Computed values

compound  symmetry  system  method  result
bixbyite In2O3  Ia-3  interstitial O, charge +2, C1 symmetry  RPBE at r2SCAN's lattice  mean distance from O to 2 O neighbours (for the defect's O) 1.461 Å
monoclinic zirconium oxide  No. 14  Hf on the Zr site next to interstitial O, C1-symmetric defect with net charge +2  r2SCAN  mean distance from O to 2 O neighbours (for the defect's O) 1.476 Å; net spin moment 0 μB